{"formula": "O vacancy near the interface in ZrO2/SiO2/Si(001)", "case": "4.7 Å into the amorphous ZrO2 from interface 3, the second interface of SiO2 with ZrO2, at a site bonded to 3 Zr, Fermi level at the VBM of Si, against O2 molecules", "xc": "HISS", "remark": "one site in one model; not checked against measurements", "formation energy (q = +1) [eV]": 6.05, "formation energy (q = 0) [eV]": 6.72}